DFT results

formula, case, functional, "work of adhesion Wad with SrTiO3(001) from a machine-learning potential (structure relaxed with that potential, not DFT) [J m⁻²]", "Wad/W_coh with SrTiO3(001) (MLIP energies and geometry, not DFT-relaxed)"
fct iron platinum, "partner: SrTiO3(001), face: (0 0 1)", "a learned potential, on a structure that it relaxed and DFT didn't", 2.85, 0.52